Crystal; Space group; Method; Magnetization M [μ_B/atom]
CdSbAsO6; P312; r²SCAN+rVV10; 0.0
ScHfTi; P-6m2; DFT-PBE; 0.0